{"compound": "SnCs2GeBr3Cl3", "space_group": "Pmmm", "system": "ε_biax = +1.5% in the (001) plane", "method": "PBEsol", "lattice parameter a [Å]": 5.560, "b lattice parameter [Å]": 5.718, "lattice parameter c [Å]": 10.64, "mass density [g/cm³]": 3.945, "average nearest-neighbor distance [Å]": 2.937, "shortest center-to-vertex distance in the Cl coordination polyhedron [Å]": 2.571}
{"compound": "Ta2NbCrN4", "space_group": "P3m1", "system": "+3.6% biaxial strain in the (0001) plane", "method": "PBE", "remark": "doubtful", "lattice parameter a [Å]": 3.309, "lattice parameter c [Å]": 10.80, "mass density [g/cm³]": 9.123, "average nearest-neighbor distance [Å]": 1.965, "shortest center-to-vertex distance in the N coordination polyhedron [Å]": 1.911, "first-shell N bond distance (max.) [Å]": 2.174}
{"compound": "OsLiO3", "space_group": "R-3c", "system": "ε_biax = +1.5% in the (0001) plane", "method": "PBE", "lattice parameter a [Å]": 5.224, "lattice parameter c [Å]": 12.99, "mass density [g/cm³]": 7.955, "average nearest-neighbor distance [Å]": 1.958, "shortest center-to-vertex distance in the O coordination polyhedron [Å]": 1.955, "first-shell O bond distance (max.) [Å]": 1.969, "experiment": "unstrained OsLiO3 (centrosymmetric R-3c): a = 5.07, c = 13.224 Å (300 K, neutron diffraction)"}
{"compound": "TiSiO4", "space_group": "Cmmm", "method": "PBE", "lattice parameter a [Å]": 6.296, "b lattice parameter [Å]": 6.360, "lattice parameter c [Å]": 2.805, "mass density [g/cm³]": 4.138, "average nearest-neighbor distance [Å]": 1.840, "shortest center-to-vertex distance in the O coordination polyhedron [Å]": 1.820}
{"compound": "SnZrPb2O6", "space_group": "P4mm", "system": "P = 7.5 GPa", "method": "PBEsol", "lattice parameter a [Å]": 5.711, "lattice parameter c [Å]": 4.115, "mass density [g/cm³]": 8.914, "average nearest-neighbor distance [Å]": 2.117}
{"compound": "Er2Mn3Ge5", "space_group": "Ibam", "method": "PBE", "lattice parameter a [Å]": 9.669, "b lattice parameter [Å]": 12.39, "lattice parameter c [Å]": 5.579}
{"compound": "ordered GeS0.25Se0.75", "space_group": "Pm", "system": "ε_biax = +3.6% in the (001) plane", "method": "rev-vdW-DF2", "lattice parameter a [Å]": 9.040, "b lattice parameter [Å]": 3.978, "lattice parameter c [Å]": 10.73, "mass density [g/cm³]": 4.816, "average nearest-neighbor distance [Å]": 2.544, "shortest center-to-vertex distance in the Se coordination polyhedron [Å]": 2.571}
{"compound": "SiO2", "space_group": "C2", "system": "P = 5 GPa", "method": "PBE", "lattice parameter a [Å]": 7.384, "b lattice parameter [Å]": 11.87, "lattice parameter c [Å]": 4.822, "mass density [g/cm³]": 2.109, "average nearest-neighbor distance [Å]": 1.615, "shortest center-to-vertex distance in the O coordination polyhedron [Å]": 1.596, "experiment": "SiO2 (phase not stated) at ambient pressure: density = 2.65 g/cm³ (crystalline)"}
{"compound": "Sr3Ca3Au2Hg2", "space_group": "Amm2", "system": "-1% biaxial strain in the (001) plane", "method": "PBEsol", "lattice parameter a [Å]": 4.263, "b lattice parameter [Å]": 11.67, "lattice parameter c [Å]": 12.07, "mass density [g/cm³]": 6.517, "average nearest-neighbor distance [Å]": 3.145, "shortest center-to-vertex distance in the Sr coordination polyhedron [Å]": 3.190}
{"compound": "ordered Hf0.5Zr0.5O2", "space_group": "Pc", "method": "PBEsol", "lattice parameter a [Å]": 5.056, "b lattice parameter [Å]": 5.035, "lattice parameter c [Å]": 5.240, "mass density [g/cm³]": 8.307, "average nearest-neighbor distance [Å]": 2.063, "lattice parameter β (conventional cell) [deg]": 90.16}
{"compound": "VMnKF6", "space_group": "Imma", "method": "PBE+U", "lattice parameter a [Å]": 7.432, "b lattice parameter [Å]": 7.682, "lattice parameter c [Å]": 10.74}
{"compound": "MoWN", "space_group": "P2/m", "method": "r2SCAN", "lattice parameter a [Å]": 4.991, "b lattice parameter [Å]": 2.872, "lattice parameter c [Å]": 5.296, "mass density [g/cm³]": 13.55, "average nearest-neighbor distance [Å]": 2.148, "lattice parameter β (conventional cell) [deg]": 108.4}